Simulation summary

formula & symmetry & system & method & result \\
\hline
Na$_{2}$MnNpTe$_{4}$ & P2/m, #10 & 237Np Mössbauer resonance & r²SCAN+rVV10 & isomer shift against NpAl2 (Np) 12 mm/s \\
FeCu$_{4}$Al$_{5}$ & P4/mmm, #123 & - & r²SCAN & largest spin moment within a sphere 1.00 μB \\
Sc4CPSe2 & P2/m & - & r²SCAN & resistivity times mean free path along worst axis 31.3 ×10⁻¹⁶ Ω m² \\
BiWO$_{4}$ & Cmcm, #63 & - & r²SCAN+U & states at the Fermi level per eV per atom of its element (Bi 6s) 0.00; states at the Fermi level per eV per atom of its element (Bi 6p) 0.031; states at the Fermi level per eV per atom of its element (W 5d) 0.30; states at the Fermi level per eV per atom of its element (O 2p) 0.037 \\
LaNiCuGa$_{2}$ & P4/nmm, #129 & - & r²SCAN & unscreened plasma energy of free electrons 4.56 eV; least unscreened plasma energy over polarisations 3.45 eV; lowest plasmon 13.25 eV; plasmonic quality −ε1/ε2 at 633 nm 0.50; sunlight absorbed by an opaque piece 37 %; daylight through a 10 nm film 36 % \\
lutetium orthoniobate (LuNbO$_{4}$) & P2/c, #13 & - & r²SCAN & bulk over shear modulus 2.43; longitudinal sound speed 5.74 km/s; transverse sound speed 2.96 km/s; mean sound speed 3.32 km/s; Debye temperature 434 K; minimum lattice thermal conductivity 1.3 W/(m K) \\
CsPr(SeO$_{4}$)$_{2}$ & P$\bar{3}$, #147 & - & r²SCAN & nearest neighbours (Se–O) 1.62 Å; nearest neighbours (Pr–O) 2.38 Å; nearest neighbours (Cs–O) 3.33 Å \\
ScRhGe & P$\bar{6}$2m, #189 & - & r²SCAN & mean Bader basin volume (Sc) 10.7 Å³; mean Bader basin volume (Rh) 19.8 Å³; mean Bader basin volume (Ge) 18.7 Å³ \\